First-principles data

According to r2SCAN with HSE06 band edges, a carbon substitutional on gallium in cubic gallium arsenide has an unpaired-electron count n_unp at a net charge of +1 of 0.00, an unpaired-electron count n_unp at a net charge of 0 of 1 and an unpaired-electron count n_unp at a net charge of -1 of 0.00.